DFT results

r2SCAN predicts that Ti5HfSb2 (P-4m2) has an enthalpy of formation of -0.39 eV atom⁻¹.